GGA-PBE gives monoclinic NiCoFe2B2 (space group Cm, No. 8) (remark: doubtful: it includes the strain energy of another functional's geometry) an alloy formation enthalpy from the Fmm2 parent compounds Fe3NiB2 and Co3NiB2 of 3.369 meV per atom.